Computed values

At the r²SCAN level, a Ga atom (bonded to 4 O; 2.84 Å from the defect) at interstitial H (charge -1; as a hydroxyl; nearest metals Zn at 2.3 Å, Zn at 2.4 Å, In at 2.5 Å, Ga at 2.6 Å and Ga at 2.8 Å) in non-crystalline In–Ga–Zn oxide with [In]:[Ga]:[Zn] = 1:1:2 (remark: such values missed their lab check; a learned potential made the glass; it may ionize in a larger cell; metals trap two of the electrons, and in HSE06 such forms are almost never as stable as charge +1) shows a ⁷¹Ga QCC (C_Q) of 15.9 MHz and an electric field gradient asymmetry parameter of 0.65.
According to transition-state theory on r2SCAN+rVV10, the reaction [C5H5N]* + MoO2Cl2 → [C5H5N]·MoO2Cl2 at a full inhibitor layer of pyridine (bound by pyridine → pyridine*; 0.9 per nm²) on a-Al2O3 with a surface OH coverage of 7.2 per nm² (cell footprint 1.11 nm², gas pressure set to 10 Pa) (remark: not checked against measurements; one patch of a glass that a learned potential made; the slab has a lower form; with estimated vibrations) has a log10 of the prefactor of the reaction from the adsorbed state in s⁻¹ at 400 °C of 13.2 and a decadic logarithm of the rate coefficient in s⁻¹ for reaction out of the adsorbed state at 400 °C of 0.1.
According to rev-vdW-DF2, AlH(CH3)(a) → Al(CH3)(a) + H(a) on NiAl(110)-Al/Ni (remark: this method puts whole depositions too far uphill) has a surface reaction energy ΔE, each adsorbate in its own cell of -0.13 eV.
At the r2SCAN+rVV10 level, Li-B co-doped wurtzite ZnO with 8.33% Li and 8.33% B on the cation sites (single-domain, fully relaxed Zn40Li4B4O48 supercell, one special quasi-random structure) (remark: this method missed its lab check) shows a piezoelectric tensor component d33 of 13.4 pm/V, a piezoelectric tensor component d31 of -6.0 pm/V, a piezoelectric tensor component d15 of -12.2 pm/V and a d33,f (clamped film, along c) of 7.78 pm/V.
According to transition-state theory on HSE06-D3(BJ)//r2SCAN+rVV10, the ligand transfer F* + SiCl4 → Cl* + SiFCl3, which hands Cl to the added Al atom (originally bonded to 5 F) on α-AlF3(01-12) with a single AlF3 ad-unit (A = 1.92 nm² per surface cell) (remark: r2SCAN+rVV10 missed its lab check on barriers; a higher saddle may lie on the way; the barrier may be largely the molecule's release from another site; the products lie above the transition state) has a log10 r (r in s⁻¹ per free site) from the gas phase at 1 Torr, 150 °C of -6.7, a log10 r (r in s⁻¹ per free site) from the gas phase at 1 Torr, 250 °C of -5.1, a log10 r (r in s⁻¹ per free site) from the gas phase at 1 Torr, 350 °C of -4.0, a log10 of the surface reaction rate constant in s⁻¹ at 150 °C, from the adsorbed state of -2.4, a log10 of the surface reaction rate constant in s⁻¹ at 250 °C, from the adsorbed state of 0.5 and a log10 of the surface reaction rate constant in s⁻¹ at 350 °C, from the adsorbed state of 2.5.
According to rev-vdW-DF2, an ordered monolayer of the thiol C12H26S (R-SH → RS* + ½ H2, R = dodecyl) on unmodified tungsten (110) (coverage 4.72 molecules nm⁻², 1 per surface cell) (remark: this kind of calculation missed its lab check) has a d_SAM (top uncoated-surface atom to top adsorbate atom, excl. H) of 14.8 Å.
At the PBE0-D3(BJ)/SMD//B3LYP-D4 with no outer waters level, the aqueous conversion of [Cu(HO2)3(H2O)]⁻ (square planar, doublet, ligand bound by 3 O, protonated at O ×3) to [Cu(HO2)2(H2O2)(OH)(H2O)]⁻ (square pyramidal, doublet, ligand bound by 2 O and 1 OH, protonated at O ×3 and coordinated O) (balanced by liquid water; ligand, in any protonation state: peroxide) (remark: not checked against measurements) shows a standard Gibbs energy difference (products − reactants) at 25 °C of 24.8 kJ mol⁻¹.
According to LC-ωPBE-D3(BJ)/SMD//B3LYP-D4 with no outer waters, the complexation reaction [MoO4]²⁻ + C2H5NO2 = [MoO3(C2H4NO2)(OH)]²⁻ in water (ligand, in any protonation state: glycinate) (remark: not checked against measurements, and ωB97M-V/SMD's mean absolute error on binding constants is 8.1 log units) has a log_10 K (25 °C) of -3.8.
According to B3LYP-D4/C-PCM, the second transition state in the aqueous cleavage of the Si-N bond of Si(SiH3)(NH2)2-NHSiH3 (a cluster model of silicon-rich nitride) by HF with H3O⁺ (3 further explicit waters, etchant at 1 mol/L, its parts already together, associative path; at this point: Si-O forms) has an interatomic distance r(Si-N) for the bond to the departing group of 1.743 Å, a magnitude of the imaginary wavenumber of 106 cm-1, a silicon–oxygen separation along the forming bond of 2.360 Å and an angle of the bond being formed to the leaving-group bond of 85 deg.
At the harmonic transition-state theory on r2SCAN+rVV10//rev-vdW-DF2 level, the reaction NbCp(CO)4* → Nb(cyclo[CCHCHCHCH])(CO)4* + H* on Si-terminated NbSi2(10-12) precovered with 15.6 Nb per nm² (lateral cell area: 2.05 nm²) (remark: the same calculation in rev-vdW-DF2 missed its lab check on clean surfaces' barriers; the barrier may be too high, as the path starts above the reactants' lowest state; may be too fast, as any rise to the separated fragments isn't counted) shows a log10 of the reactive uptake coefficient per gas-surface collision at T = 300 °C of 0.0.
At the HISS level, an O vacancy near the interface of amorphous HfO2 on amorphous In3GaZn2O8 (0.5 Å into the amorphous In3GaZn2O8 from interface 1, at a site bonded to 1 Ga + 1 Hf + 1 Zn, Fermi level at the VBM of amorphous In3GaZn2O8, against O2 molecules) (remark: one site in one model; not checked against measurements) shows a defect formation energy E_f for q = +1 of 2.42 eV and a defect formation energy E_f for q = 0 of 4.09 eV.
According to HSE06 ΔSCF on r2SCAN geometries, a complex of Sn at the In position and Li at the Zn position in IGZO (P2/m) (Ga and Zn ordered in rows, charge 0, on the In site with 6 O at 2.17 to 2.23 Å, atom: Li with 5 O at 1.96 to 2.42 Å, part of the defect) (remark: such values missed their lab check, which had only other elements) has a ΔEB(Li 1s) relative to Li_Zn (q = -1) of 0.35 eV.